DFT results

Crystal  Symmetry  Method  Result
Ca2La2Co  P4/mmm  r2SCAN meta-GGA  color coordinate L* 79; redness (a*) 1; b* value 2; CIELAB chroma C* 2
SrCoRhSi2  I-4m2  r2SCAN meta-GGA  ΔHf -0.7 eV atom⁻¹
LaYFe2Si2  P4mm  r2SCAN meta-GGA  (ρλ)_max (worst transport axis) 36.8 ×10⁻¹⁶ Ω m²
Li4Sc3InS8  R-3m  r2SCAN meta-GGA  conduction-band density-of-states effective mass 0.63 mₑ; conduction band effective density of states Nc at 300 K 1.2e+19 cm⁻³; ΔE to next CB 0.39 eV; hole effective mass mp* 0.94 mₑ; hole DOS mass mdh 3.5 mₑ; Nv at 300 K 1.6e+20 cm⁻³
Li4TbY3S8  R-3m  r2SCAN meta-GGA  splitting of the top two valence bands 0.07 eV
Ba4Rh2CuZn  P-6m2  r²SCAN+rVV10  mean Bader atomic volume of barium 46.1 Å³; mean Bader atomic volume of rhodium 29.1 Å³; mean Bader atomic volume of copper 20.0 Å³; mean Bader atomic volume of zinc 20.4 Å³
Nb4InC2N  P-6m2  r2SCAN meta-GGA  2p orbital population per C atom (occupied states) 3.2; occupied C 2p band centre relative to EF -5.06 eV; 2p orbital population per N atom (occupied states) 4.1; occupied N 2p band centre relative to EF -5.11 eV
Ti2Co3In  P4/mmm  r2SCAN meta-GGA  mean Bader atomic volume of titanium 9.7 Å³; mean Bader atomic volume of cobalt 15.6 Å³; mean Bader atomic volume of indium 17.6 Å³
MnCoRhGe  F-43m  r2SCAN meta-GGA  real part ε1 of the complex permittivity for 633 nm light 13; imaginary part of the dielectric constant at a wavelength of 633 nm 12
BaMg2PtGa  P4/mmm  r2SCAN meta-GGA  average Bader charge of Ba 0.95 e; average Bader charge of Mg 1.30 e; average Bader charge of Pt -3.44 e; average Bader charge of Ga -0.10 e
K2BaYF8  I-4m2  r2SCAN meta-GGA  magnetic moment at the F site 0.13 μ_B
MgAl2Se4  R-3m  r²SCAN+rVV10  valence-band hole effective mass within the ab plane 1.5 mₑ
LiTl(CO3)2  R-3  r2SCAN meta-GGA  principal EFG component Vzz at the Li site -0.045 ×10²¹ V/m²; (Vxx − Vyy)/Vzz at the Li site 0.00; magnitude of e²qQ/h at the Li site 0.044 MHz; highest nuclear quadrupole resonance frequency of lithium 0.022 MHz; principal EFG component Vzz at the Tl site -2.67 ×10²¹ V/m²; (Vxx − Vyy)/Vzz at the Tl site 0.00
LiRhGa5  P4/mmm  r2SCAN meta-GGA  principal EFG component Vzz at the Li site -0.07 ×10²¹ V/m²; (Vxx − Vyy)/Vzz at the Li site 0.00; magnitude of e²qQ/h at the Li site 0.066 MHz; highest nuclear quadrupole resonance frequency of lithium 0.033 MHz; principal EFG component Vzz at the Rh site 1.97 ×10²¹ V/m²; (Vxx − Vyy)/Vzz at the Rh site 0.00
BaCdP4O12  P21/c  r2SCAN meta-GGA  mh* (3° from c) 48 mₑ
Ca5PdO6  C2/m  r2SCAN meta-GGA  mean atomic volume 13 Å^3/atom
AgPd2S4  Fd-3m  r2SCAN meta-GGA  bare conduction-electron plasma energy Ep 2.80 eV; position of the lowest plasmon resonance 19.56 eV; absorptance averaged over the solar spectrum in the opaque limit 53 %; visible light transmission (VLT) through a 10 nm film 27 %; average interband ε₂ between 800 and 2500 nm 11
MnPdCl6  P-31m  r²SCAN+U+rVV10  magnetic moment 0.0 μB per atom
V12Zn3Al  Pmmm  r2SCAN meta-GGA  (ρλ)_max (worst transport axis) 25.6 ×10⁻¹⁶ Ω m²
Ba2Mg4In3Ga  P-4m2  r2SCAN meta-GGA  ΔHf -0.3 eV atom⁻¹
BaRh6Sb4  P-6m2  r2SCAN meta-GGA  5p orbital population per Ba atom (occupied states) 5.9; occupied Ba 5p band centre relative to EF -13.34 eV; 4d orbital population per Rh atom (occupied states) 8.5; occupied Rh 4d band centre relative to EF -2.54 eV; 5s orbital population per Sb atom (occupied states) 1.6; occupied Sb 5s band centre relative to EF -10.37 eV
SnGeF6  C2/m  r²SCAN shifted to the HSE06 gap  absorption threshold for vertical transitions at α = 1 μm⁻¹ 5.93 eV; calculated absorption onset relative to the band gap 0.33 eV; absorption threshold for vertical transitions at α = 10 μm⁻¹ 6.01 eV; optical absorption coefficient for vertical transitions at a wavelength of 589 nm 0.00 per μm; ideal solar conversion efficiency of a 0.5 micron thick PV cell without phonon-assisted absorption 0.0 %
La2Pd3Ga4Sn  P-4m2  r2SCAN meta-GGA  principal EFG component Vzz at the La site 6.44 ×10²¹ V/m²; (Vxx − Vyy)/Vzz at the La site 0.54; magnitude of e²qQ/h at the La site 32.1 MHz; highest nuclear quadrupole resonance frequency of lanthanum 6.66 MHz; principal EFG component Vzz at the Sn site -10.2 ×10²¹ V/m²; (Vxx − Vyy)/Vzz at the Sn site 0.00
BaCaFe4O7  Cc  r²SCAN+U  bandgap pressure coefficient αP -8.0 meV/GPa; calculated slope of Eg versus the natural logarithm of volume 0.80 eV; calculated volume deformation potential of the minimum direct band gap 0.80 eV; log-log slope of magnetic moment versus volume 0.11; inverse volume compressibility 99.7 GPa
MnCrF5  C2/c  r²SCAN+U shifted to the HSE06 gap  long-wavelength limit of the optical refractive index n∞ 1.56; high-frequency dielectric constant ε∞ 2.44; refractive index at a wavelength of 589 nm 1.58; long-wavelength birefringence 0.099; 589 nm birefringence 0.119; Abbe number 32
TaNi4Pt  F-43m  r2SCAN meta-GGA  bulk modulus K 260 GPa
DyZnAl  P6_3/mmc  r2SCAN meta-GGA  11 component of the elastic stiffness tensor in Voigt notation 175 GPa; 12 component of the elastic stiffness tensor in Voigt notation 39.1 GPa; 13 component of the elastic stiffness tensor in Voigt notation 47.7 GPa; 33 component of the elastic stiffness tensor in Voigt notation 97.4 GPa; 44 component of the elastic stiffness tensor in Voigt notation 69.8 GPa
frolovite (Ca[B(OH)4]2)  -  r²SCAN+rVV10  average Bader charge of Ca 1.67 e; average Bader charge of H 0.62 e; average Bader charge of B 2.43 e; average Bader charge of O -1.43 e
YAgO3  Pbcm  r2SCAN meta-GGA  effective hole mass along the crystallographic c axis 2.2 mₑ; hole mass along the b-axis 2.3 mₑ; hole effective mass along [100] 5.8 mₑ
LaPt3  R-3m  r2SCAN meta-GGA  bare conduction-electron plasma energy Ep 2.78 eV; minimum unscreened plasma energy over polarizations 2.31 eV; position of the lowest plasmon resonance 11.78 eV; −ε′/ε″ (633 nm) 0.08; absorptance averaged over the solar spectrum in the opaque limit 40 %; visible light transmission (VLT) through a 10 nm film 20 %
CaHfCu10  Pmmm  r2SCAN meta-GGA  color coordinate L* 83; redness (a*) 1; b* value 8; CIELAB chroma C* 8
Rb2Si2S5  C2/c  r²SCAN+rVV10  bandgap pressure coefficient αP -30.3 meV/GPa; calculated slope of Eg versus the natural logarithm of volume 0.52 eV; calculated volume deformation potential of the minimum direct band gap 0.52 eV; inverse volume compressibility 17.3 GPa